Crystal	Symmetry	Functional	Theoretical min. direct gap [eV]
Sr2TaN3	C2/c	HSE06	3.56